Simulation summary

Compound & Theory & Result \\
\hline
σ-bond insertion of Al(OH) into H$_{3}$Si–F & CCSD(T) at the basis limit & binding energy (BE) of the intermediate complex 10.35 kJ mol⁻¹; insertion barrier relative to separated reactants 65.34 kJ mol⁻¹; overall reaction energy -130.01 kJ mol⁻¹ \\
insertion reaction of AlCl with the H$_{3}$Ge–OH σ bond & CCSD(T) at the basis limit & binding energy (BE) of the intermediate complex 53.04 kJ mol⁻¹; insertion barrier relative to separated reactants -3.25 kJ mol⁻¹; overall reaction energy -212.52 kJ mol⁻¹ \\
insertion reaction of AlH with the H$_{3}$Si–NH$_{2}$ σ bond & CCSD(T) at the basis limit & binding energy (BE) of the intermediate complex 36.23 kJ mol⁻¹; insertion barrier relative to separated reactants 28.93 kJ mol⁻¹; overall reaction energy -169.51 kJ mol⁻¹ \\
insertion reaction of AlH with the H$_{3}$Ge–OH σ bond & ωB97M-V (PySCF) & binding energy (BE) of the intermediate complex 57.22 kJ mol⁻¹ \\